First-principles data

| Crystal | Symmetry | Method | Remark | Energy of mixing from LiGaVS4 and LiGaTaS4 in the Imma structure [meV/atom] |
|---|---|---|---|---|
| Li2Ga2TaVS8 | C2/m | DFT (PBEsol) | doubtful: the cell and its end members may not have kept one structure | -18.59 |